Calculated properties

crystal & symmetry & theory & result \\
\hline
Ni$_3$Mn$_2$SbP$_6$O$_{24}$ & P1 & r2SCAN+U & states at Fermi level with spin-orbit coupling 0.05 per eV per atom \\
Sn$_2$Zn$_2$YbBa & P$\bar{3}$m1 & r2SCAN & interband ε2 (3 eV) 12; interband ε2 (5 eV) 6.2 \\
Ba6Te5S & C2/m & r2SCAN+rVV10 & mean Bader basin volume (Ba) 29.5 Å³; mean Bader basin volume (Te) 55.2 Å³; mean Bader basin volume (S) 42.3 Å³ \\
Sn$_2$MgPbCl$_8$ & P2/m & r2SCAN+rVV10 & hole mass (at 19° from [101]) 0.47 m_e; hole mass (at 21° from [10−1]) 2.5 m_e; hole mass (along b) 2.8 m_e \\
Rh$_5$YSi$_2$ & Immm & r2SCAN & colour CIELAB (L*) 80; colour CIELAB (a*) 1; colour CIELAB (b*) 3; colour CIELAB (C*) 3 \\
MgCu5Ga2 & P4/mmm & r2SCAN & reflectance (450 nm) 53 %; reflectance (550 nm) 40 %; reflectance (633 nm) 46 %; reflectance (650 nm) 60 % \\
SrMg2Zn2Sn2 & R-3m & r2SCAN & volume 24 Å³ per atom \\
Rh3Cu5 & Cmmm & r2SCAN & resistivity times mean free path along worst axis 11.2 ×10⁻¹⁶ Ω m²; spin polarisation of current 44 % \\
Na$_{11}$K & P6/mmm & r2SCAN & reflectance (450 nm) 94 %; reflectance (550 nm) 96 %; reflectance (633 nm) 96 %; reflectance (650 nm) 96 % \\
tetragonal GdC$_2$ & - & r2SCAN & states at the Fermi level 0.26 per eV per atom \\
AcSCl & P2$_1$/c & r2SCAN+rVV10 & nearest neighbours (Ac–S) 2.94 Å; nearest neighbours (Ac–Cl) 3.04 Å \\
K2FeO3 & C2/c & r2SCAN+U shifted to the HSE06 gap & calculated onset above band gap 0.00 eV; onset of direct absorption at 10 per μm 2.76 eV; direct absorption at 589 nm 0.00 per μm; efficiency of an ideal solar cell 0.5 μm thick by direct absorption 17.1 % \\
Ir$_2$ZrMg$_2$ & Cmmm & r2SCAN & interband ε2 (3 eV) 13; interband ε2 (5 eV) 10 \\
Sc3SbN2 & P63/mmc & r2SCAN & reflectance (450 nm) 32 %; reflectance (550 nm) 56 %; reflectance (633 nm) 62 %; reflectance (650 nm) 63 % \\
AgCaSb & Pnma & r2SCAN shifted to the HSE06 gap & refractive index at long wavelengths 3.63; electronic permittivity 13.2; refractive index at 589 nm 4.57; birefringence at long wavelengths 0.153; birefringence at 589 nm 0.856; onset of direct absorption at 1 per μm 1.20 eV \\
Ca2Zn4InAl3 & P-4m2 & r2SCAN & states at the Fermi level per eV per atom of its element (Ca 3d) 0.37; states at the Fermi level per eV per atom of its element (Zn 3d) 0.012; states at the Fermi level per eV per atom of its element (In 5s) 0.037; states at the Fermi level per eV per atom of its element (In 5p) 0.35; states at the Fermi level per eV per atom of its element (Al 3p) 0.50 \\